| Formula | System | Method | Density of states within about 0.2 eV of the Fermi level [states/eV per atom] |
|---|---|---|---|
| GaAuSSe | two-dimensional structure, on the lattice of InGaSSe | r2SCAN+D3(BJ) | 0.565 |